Computed values

niobium oxide triiodide (NbOI3) (space group C2, No. 5) was studied in r²SCAN+rVV10, where its computed band gap equals 0.99 eV.

BiScTe3 (space group R3m, No. 160) was studied in DFT-PBEsol (remark: doubtful), where its electron effective mass equals 0.46 electron masses.

Within DFT-HSE06, Ca2Ga2O5 (space group Ima2, No. 46) (under uniaxial strain of +1.2% in the [010] direction) is found to have an onset of strong absorption (10 per μm) of 5.470 eV, a reflectance at 589 nm of 8.877 %, a refractive index at 589 nm of 1.849, an extinction coefficient at 589 nm of 0.000, a refractive index at 193 nm of 2.156 and an extinction coefficient at 193 nm of 0.256.

Re3FePdNi3 (space group P4mm, No. 99) (at the lattice parameters of Co3FePdNi3) was studied in DFT-r2SCAN, where its density of states within about 0.2 eV of the Fermi level equals 0.802 states/eV per atom, its spin polarisation near the Fermi level equals -9.01 % and its largest spin moment on one atom equals 2.845 μB.

Within PET-OMAD-S (machine-learned potential), NbTaS2Se2 (space group C2/m, No. 12) (remark: doubtful: it includes the strain energy of another functional's geometry) is found to have a formation energy of -0.97 eV per atom.

Within DFT-PBEsol, calcium bromide chloride (CaBrCl) (space group Cmmm, No. 65) is found to have a computed band gap of 4.71 eV.

Within DFT-HSE06, Tl3Bi3Te5Se (space group Cm, No. 8) is found to have a computed smallest direct gap of 0.905 eV and a hole mass (harmonic mean over directions) of 0.216 m_e.

yttrium hexaboride (YB6) (space group Pm-3m, No. 221) (+1% (110) biaxial strain) was studied in DFT-PBEsol, where its computed band gap equals 0.00 eV.

ordered AuCd0.5Zn0.5 (space group I4/mmm, No. 139) was studied in MS1 (remark: doubtful: it relaxed to a cell whose proportions differ from the given one's by over 8%), where its computed band gap equals 0.00 eV.

Within DFT-PBEsol, CaMgO4 (space group P-1) (P-1 order with 58% unlike pairs) (remark: doubtful) is found to have an electron effective mass of 2.09 electron masses.

Within QSGW, Ca2ScTaO6 (space group Fm-3m, No. 225) is found to have a computed smallest direct gap of 6.297 eV.

Within DFT-HSE06, TaW2Cu (space group Fm-3m, No. 225) (remark: doubtful: it includes the strain energy of another functional's geometry) is found to have a formation energy of 0.57 eV per atom.

Within HSE06+D3, methane (CH4) (space group I-43m, No. 217) (at 1 GPa) (remark: doubtful: two programs disagree under rVV10) is found to have a lattice constant a of 4.309 Å.

TiZnCd2In3 (space group C2/m, No. 12) was studied in SOGGA, where its density of states within about 0.2 eV of the Fermi level equals 0.376 states/eV per atom.

Within PBEsol+DMFT, Co2AuSn (space group P4/mmm) (+1% biaxial strain in the (100) plane) is found to have a computed band gap of 0.00 eV.

V3Mo3Si2 (space group R32, No. 155) was studied in DFT (LDA), where its computed band gap equals 0.00 eV.

Within GFN1-xTB (tight binding), bismuth diselenide (BiSe2) (space group C2/m, No. 12) is found to have a volume of 23.6 Å³ per atom.

KNaLiAg3P2 (space group R3m, No. 160) was studied in DFT-PBEsol, where its formation energy equals -0.28 eV per atom.

Within rev-vdW-DF2, VMo3S7Te (space group P3m1, No. 156) is found to have a magnetic moment of 0.05 μB per atom.

Within DFT-r2SCAN, Cu5SnSi (space group P4/mmm, No. 123) (under uniaxial strain of -2% in the [110] direction) is found to have a density of states within about 0.2 eV of the Fermi level of 0.276 states/eV per atom, an energy relative to the unstrained cell of 1.756 meV/atom and a uniaxial stress, positive in tension of -2.014 GPa.

Measurements on Al (phase not stated) find a Debye temperature of 428 K (low temperature limit). Within PET-MAD-S 1.6 (machine-learned potential), hcp Al (space group P63/mmc) is found to have an elastic Debye temperature of 435.3 K.

Na2TlFeO4 (space group P2/m, No. 10) was studied in AM05, where its magnetic moment equals 0.00 μB per atom.

Within LDA+U, KVBr6 (space group F-43m, No. 216) is found to have a volume of 29.2 Å³ per atom.

Within DFT-PBEsol, Ni5Ag2Sb (space group I4/mmm, No. 139) is found to have a density of states within about 0.2 eV of the Fermi level of 0.722 states/eV per atom, a shear modulus (Hill average) of 60.33 GPa, a Young's modulus (Hill average) of 162.4 GPa, an elastic constant C11 of 243.5 GPa, an elastic constant C12 of 122.7 GPa and an elastic constant C13 of 160.0 GPa.